First-principles data

| crystal | symmetry | system | functional | remark | γ_surf [J/m2] |
|---|---|---|---|---|---|
| MgRhSi2 | Cmcm | (010) face, 13.4-Å-thick slab | HSE | doubtful: it includes the strain energy of another functional's geometry | 1.3 |
| MgTiAuAg | F-43m | (110) surface, 11.4 Å film | MACE-MPA-0 (machine-learned potential) | - | 1.1 |
| LaYPS | R3m | (11-20) face, 10.1-Å-thick slab | MS-B86bl | doubtful: it includes the strain energy of another functional's geometry | 1.1 |
| In2SbSe | P4/mmm | (110) face, 5.9-Å-thick slab | HSE | doubtful: it includes the strain energy of another functional's geometry | 0.2 |
| Ti2Au | I4/mmm | (001) face, 16.7-Å-thick slab | HSE | doubtful: it includes the strain energy of another functional's geometry | 3.2 |
| calcium thiosilicate | Fddd | (001) face, 11.2-Å-thick slab | N12 | doubtful: it includes the strain energy of another functional's geometry | 0.4 |
| CsLiCdTe2 | I-4m2 | (100) face, 4.6-Å-thick slab | PET-OMat-S (machine-learned potential) | - | 0.2 |
| Ti4MoN4 | I4/m | (101) face, 10.7-Å-thick slab | GGA-PBEsol | - | 2.7 |
| CoNi3Al3 | Imm2 | (100) face, 5.3-Å-thick slab | r²SCAN+rVV10 | doubtful: it includes the strain energy of another functional's geometry | 2.2 |
| Nb2WMo | F-43m | (110) face, 9.0-Å-thick slab | SevenNet-0 (machine-learned potential) | - | 2.5 |
| MgCu2SiS2Se2 | Fmm2 | (110) face, 8.3-Å-thick slab | DFT-LDA | doubtful: it includes the strain energy of another functional's geometry | 1.0 |
| ScZrRuIn | P4mm | (110) face, 4.5-Å-thick slab | r²SCAN | - | 1.4 |
| MgSnBi2 | I-42d | (110) face, 9.5-Å-thick slab | MACE-MPA-0 (machine-learned potential) | - | 0.2 |
| HgZnS2 | R3m | (11-20) face, 7.9-Å-thick slab | SevenNet-0 (machine-learned potential) | - | 0.2 |
| In2PSb | Cm | (010) face, 10.9-Å-thick slab | r²SCAN+SOC | doubtful: it includes the strain energy of another functional's geometry | 0.5 |
| Hf2S3 | C2/m | (010) surface, 10.6 Å film | MACE-MPA-0 (machine-learned potential) | - | 0.5 |
| CdZn3Se2Te2 | Cm | (010) surface, 10.5 Å film | HISS | doubtful: it includes the strain energy of another functional's geometry | 0.3 |
| MgScPd4Ga2 | R-3m | (10-10) surface, 5.1 Å film | HSE | doubtful: it includes the strain energy of another functional's geometry | 1.3 |
| SrSnS2 | P21/m | (100) face, 8.4-Å-thick slab | vdW-DF2 | doubtful: it includes the strain energy of another functional's geometry | 0.4 |
| NiAlS2 | I-42d | (110) face, 5.5-Å-thick slab | HSE | doubtful: it includes the strain energy of another functional's geometry | 0.4 |
| Ta4WC5 | C2/m | (100) surface, 4.5 Å film | MACE-MPA-0 (machine-learned potential) | - | 3.1 |
| Sc4Rh5In | P4/mmm | (110) surface, 6.8 Å film | r²SCAN | - | 1.7 |
| Pt5Cu | Cmmm | (010) face, 17.4-Å-thick slab | GGA-PBEsol | - | 2.1 |
| Mn2ZrGe2 | I4/mmm | (100) surface, 3.8 Å film | GGA-PBEsol | doubtful: this method may have relaxed the cell to another structure than the given one | 2.0 |
| Hf4SbAs2P | P-6m2 | (11-20) face, 3.8-Å-thick slab | MACE-MPA-0 (machine-learned potential) | - | 1.0 |
| rhombohedral sodium azide | - | (10-10) face, 7.4-Å-thick slab | PET-OMat-S (machine-learned potential) | - | 0.4 |
| HfTaB4 | P6/mmm | (11-20) surface, 6.2 Å film | SevenNet-l3i5 (machine-learned potential) | - | 2.1 |
| Ti3MoC4 | R-3m | (11-20) face, 7.6-Å-thick slab | r²SCAN+rVV10 | - | 3.8 |
| PdAuSb2 | P-3m1 | (10-10) face, 3.7-Å-thick slab | r²SCAN | - | 0.4 |
| La4AgAl | P4/mmm | (110) face, 8.2-Å-thick slab | vdW-DF-cx | doubtful: it includes the strain energy of another functional's geometry | 1.1 |
| CaAl4 | I4/mmm | (100) face, 6.4-Å-thick slab | r²SCAN | - | 0.9 |
| La3CuO6 | P2/m | (110) face, 9.5-Å-thick slab | HSE | - | 0.7 |